Simulation summary

Au₆Mn₂Pd₃ (C2/m), (100) facet, thickness t = 8.6 Å | DFT-LDA (remark: doubtful: it includes the strain energy of another functional's geometry) | surface energy 1.83 J/m^2
BP₂Ti₆ (P6̄2m) | DFT (PBEsol) | D(E) averaged from about 0.2 eV below to about 0.2 eV above EF 0.341 states/eV per atom | modulus of rigidity (Hill average) 119.2 GPa | VRH-averaged elastic modulus E 291.3 GPa | second-order elastic constant C11 341.0 GPa | second-order elastic constant C12 103.9 GPa | second-order elastic constant C13 101.5 GPa
BaGa₄Zn₃ (P4/mmm), gallium-site cadmium, 1 of 16 replaced | HSE12s | D(E) averaged from about 0.4 eV below to about 0.4 eV above EF 0.349 states/eV per atom
Al₃Nb₅, thin (101)-oriented layer, roughly 11 angstroms thick | DFT (PBEsol) | D(E) averaged from about 0.2 eV below to about 0.2 eV above EF 0.897 states/eV per atom
CrO₅P (P4/n) | r2SCAN+rVV10 (remark: doubtful) | mh* (harmonic average over directions) 4.695 m_0
FeMn₃Ni₁₂ (Cmmm), neutral nickel vacancy defect (site 4 of 5), 32 atoms/cell | r2SCAN meta-GGA | mean outward relaxation of the nearest neighbours around the defect -0.017 Å | maximum change in position of a host atom 0.060 Å
GeLaRh (C2/m) | TM (remark: doubtful: it includes the strain energy of another functional's geometry) | ΔHf -0.86 eV atom⁻¹
CuFeO (P4/nmm), freestanding sheet, 1-layer slab | MVS (remark: not the ground state) | E_vac − EF 4.32 eV
AsCuMg (Pnma), neutral magnesium vacancy defect (8-fold site), 48 atoms/cell | HSE06 hybrid DFT | computed largest energy gap near the Fermi level 0.305 eV | computed energy of the lowest unoccupied state relative to the highest occupied state 0.000 eV
AlHf₂Ni₄Zn (P3̄m1), (101̄0) facet, thickness t = 10.5 Å | SG4 | D(E) averaged from about 0.2 eV below to about 0.2 eV above EF 0.585 states/eV per atom
YMn2Si2 (I4/mmm), (100) surface, 3.8 Å film | DFT (PBEsol) (remark: doubtful) | spin polarization P close to the Fermi level -27.64 %
Br₂CrFIn (P4/mmm), neutral chromium vacancy defect, 30 atoms/cell | r2SCAN meta-GGA | D(E) averaged from about 0.4 eV below to about 0.4 eV above EF 0.081 states/eV per atom | spin polarization P close to the Fermi level 98.25 % | total magnetic moment per cell 18 μB | maximum spin magnetic moment on a single atom 3.159 μB